Computed values

| Crystal | System | Method | Remark | Energy relative to the monoclinic film [meV per formula unit] |
|---|---|---|---|---|
| antipolar orthorhombic (Pbca) ZrO2 doped with 6.25 cat.% Sr, charge-compensated by oxygen vacancies on 3.12% of the O sites | clamped to the polar phase's (111) plane at +2% biaxial strain, in its own lowest orientation, one quasi-random Zr30Sr2O62 cell | DFT-PBEsol | not checked against measurements | -15.6 |